{"compound": "rhombohedral BSiPN4", "space_group": "R3", "system": "Si_P⁰ center, relative to the pure elements, supercell of 49 atoms", "method": "r2SCAN+D4", "defect formation energy [eV]": 0.59}
{"compound": "tetragonal HfMoO4(110) surface", "space_group": "I4_1/amd", "system": "film 5.3 angstroms in thickness", "method": "r2SCAN+D3(BJ)-ATM", "surface energy [J m-2]": 2.06}
{"compound": "trigonal Zr2Sn3S5Se5", "space_group": "P3m1", "system": "I_Se center (site 5 of 5), 1 out of 15", "method": "optB88-vdW", "remark": "doubtful: it includes the strain energy of another functional's geometry", "energy of substitution [eV]": -0.05}
{"compound": "tetragonal Nb3Cu2", "space_group": "I4/mmm", "system": "vanadium replacing niobium (next to 2 Cu and 12 Nb), 1 out of 15", "method": "AM05", "mean density of states in a window of roughly ±0.4 eV centred on E_F [states/eV per atom]": 0.641}
{"compound": "orthorhombic TlCuZrSe3", "space_group": "Cmcm", "system": "V_Se⁰ center (4-fold site), relative to the pure elements, supercell of 36 atoms", "method": "SG4", "remark": "doubtful: it includes the strain energy of another functional's geometry", "defect formation energy [eV]": 2.95}
{"compound": "monoclinic Zr2Co12GaSi6", "space_group": "Pm", "system": "distant dopant pair", "method": "PBEsol", "pairwise interaction energy ΔE_int (positive = repulsive) [eV]": 0.484}
{"compound": "half-Heusler CePtBi(110) surface", "system": "film 9.6 angstroms in thickness", "method": "PBEsol", "mean density of states in a window of roughly ±0.2 eV centred on E_F [states/eV per atom]": 2.934, "spin polarisation in the vicinity of the Fermi level [%]": 84.71, "maximum site-projected spin moment [Bohr magnetons]": 0.852}
{"compound": "tetragonal MgTl2SiTe4(100) surface", "space_group": "I-42m", "system": "film 8.3 angstroms in thickness", "method": "LDA", "electron affinity [eV]": 4.79}